{"compound": "amorphous gallium-zinc oxide (5:1 Ga:Zn)", "system": "Ga atom (bonded to 5 O; 3.69 Å from the defect) at an O vacancy (charge +2; the missing O was bonded to 3 Ga; nearest metals Ga at 1.9 Å, Ga at 2.2 Å, Ga at 2.3 Å, Ga at 3.0 Å and Ga at 3.5 Å)", "method": "DFT (r2SCAN)", "remark": "not checked against measurements; a learned potential made the glass; without the cell's charged background, about 0.2 eV higher per unit of positive charge; with the core hole its sign may differ", "initial-state Ga 1s binding energy relative to the average for gallium in the defect-free film [eV]": -0.03, "initial-state chemical shift of the Ga 1s XPS binding energy from the same atom's defect-free value [eV]": 0.03}
{"compound": "amorphous gallium-zinc oxide (1:5 Ga:Zn)", "system": "Ga atom (bonded to 4 O; 2.80 Å from the defect) at interstitial H (charge -1; as a hydroxyl; nearest metals Zn at 2.4 Å, Zn at 2.5 Å, Zn at 2.5 Å, Zn at 2.6 Å and Ga at 2.8 Å)", "method": "DFT (r2SCAN)", "remark": "not checked against measurements; a learned potential made the glass; metals trap two of the electrons, and in HSE06 such forms are almost never as stable as charge +1; includes a lasting rearrangement of the glass; without the cell's charged background, about 0.2 eV higher per unit of positive charge; with the core hole its sign may differ", "initial-state Ga 1s binding energy relative to the average for gallium in the defect-free film [eV]": 0.13, "initial-state chemical shift of the Ga 1s XPS binding energy from the same atom's defect-free value [eV]": 0.29}
{"compound": "amorphous gallium-zinc oxide (1:2 Ga:Zn)", "system": "Ga atom (bonded to 4 O; 3.09 Å from the defect) at an O vacancy with one H 2.4 Å away (charge -1; as H on metal; the missing O was bonded to 1 Ga and 3 Zn; the metals nearest to the vacant site are Zn at 1.6 Å, Ga at 1.8 Å, Zn at 2.0 Å, Zn at 2.5 Å and Zn at 3.5 Å)", "method": "DFT (r2SCAN)", "remark": "not checked against measurements; a learned potential made the glass; metals trap two of the electrons, and in HSE06 such forms are almost never as stable as charge +1; without the cell's charged background, about 0.2 eV higher per unit of positive charge; with the core hole its sign may differ", "initial-state Ga 1s binding energy relative to the average for gallium in the defect-free film [eV]": -0.19, "initial-state chemical shift of the Ga 1s XPS binding energy from the same atom's defect-free value [eV]": 0.02}
{"compound": "amorphous multicomponent oxide with In, Ga and Zn cations in a mole ratio of 1:4:1", "system": "Ga atom (bonded to 4 O; 2.60 Å from the defect) at interstitial H (charge +1; as a hydroxyl; nearest metals Ga at 2.3 Å, In at 2.5 Å, In at 2.5 Å, Ga at 2.6 Å and Ga at 2.8 Å)", "method": "DFT (r2SCAN)", "remark": "not checked against measurements; a learned potential made the glass; without the cell's charged background, about 0.2 eV higher per unit of positive charge; with the core hole its sign may differ", "initial-state Ga 1s binding energy relative to the average for gallium in the defect-free film [eV]": 0.10, "initial-state chemical shift of the Ga 1s XPS binding energy from the same atom's defect-free value [eV]": 0.24}